| Formula | Case | Functional | Remark | Result |
|---|---|---|---|---|
| carbon-doped oxide (SiCOH) with two CH3 for every three Si (amorphous Si27C18O45H54 model) | reaction Si-O + CH3OH → Si-OCH3 + H-O of one molecule with one Si-O bond, at one 1.62 Å bond picked as typical, with the attacked Si bonded to 4 O, and the leaving O to 2 Si at an angle of 145° to the bond, at the transition state | r2SCAN+rVV10 | the glass is a bond-switching model | imaginary vibrational frequency with the remaining glass atoms frozen 280 cm-1; interatomic distance from the attacked Si center to the leaving-group O 2.00 angstrom; Si–O distance (attacked atom to the molecule's O) 1.80 angstrom; distance between the O of the molecule and the transferred H 1.36 angstrom; distance d(O–H) between the leaving and transferred atoms 1.08 angstrom |
| hydrogenated amorphous silicon-carbon alloy (a-SiC:H) with 42 at.% H (model composition Si40C44H60) | reaction Si-H + H2 → Si-H + H2 of one molecule with one Si-H bond, at one 1.5 Å bond picked for a low product, with the attacked Si bonded to 1 H and 3 C, and the leaving H to 1 Si, at the transition state | r2SCAN+rVV10 | the glass is a bond-switching model; other bonds change too | imaginary vibrational frequency with the remaining glass atoms frozen 1325 cm-1; interatomic distance from the attacked Si center to the leaving-group H 1.74 angstrom; distance from the molecule-derived attacking H to the attacked Si site 1.78 angstrom; distance between the attacking H of the molecule and the transferred H 0.98 angstrom; distance of the transferred hydrogen atom from the leaving hydrogen atom 1.14 angstrom |